Computed values

Task: estimate the r²SCAN result for Cd3SSeTe (space group P3m1) ((0001)-plane biaxial strain: -1.5%) (remark: without LO-TO splitting).
Answer: highest phonon wavenumber at q = 0 (without LO–TO splitting) 272 cm-1

Task: estimate the PBEsol+D3(BJ) result for Ge$_3$Si$_3$N$_8$ (space group R3) (remark: doubtful).
Answer: hole effective mass m$_h$* harmonically averaged over directions 1.435 m0

Task: estimate the GGA-PBEsol result for Ge$_5$C$_3$ (space group P$\bar{4}$3m) (on the lattice of Si5C3).
Answer: DOS near E$_F$ (about ±0.2 eV) 0.066 states/eV per atom, isotropic shear modulus μ (Hill approximation) 99.12 GPa, modulus of elasticity (Hill average) 262.3 GPa, elastic stiffness c11 341.8 GPa, elastic stiffness c12 199.3 GPa and elastic stiffness c44 123.7 GPa

Q: What does GGA-PBE give for SnSi$_3$Ge$_4$ (space group Amm2)?
A: The unit-cell parameter a is 4.065 angstrom, the cell length b is 8.149 angstrom, the lattice constant c is 11.54 angstrom, the D$_{calc}$ is 4.289 g/cc and the average distance from each atom to its closest neighbor is 2.457 angstrom.

Q: What does GGA-PBE give for a free-standing 2D crystal of BiSbSeTe$_2$?
A: The calculated band gap E$_g$ is 0.7 eV.

Task: estimate the GGA-PBEsol result for Cs$_2$AuCl$_4$ (space group I4/mmm).
Answer: D$_{calc}$ 4.507 g/cc, average distance from each atom to its closest neighbor 2.780 angstrom, unit-cell parameter a 5.229 angstrom, lattice constant c 16.30 angstrom and average distance from the Cl site to the atoms in its nearest-neighbour shell 2.558 angstrom

Task: estimate the r²SCAN result for Ni$_3$Bi$_2$PtO$_8$ (space group P$\bar{1}$).
Answer: net spin moment 0.1 μ_B/atom

Q: What does MACE-MPA-0 (machine-learned potential) give for Nb$_4$CN$_3$ (space group Cm)?
A: The isotropic aggregate V$_S$ is 4.147 km s⁻¹ and the Debye temperature Θ$_D$ from the average sound velocity is 620.7 K.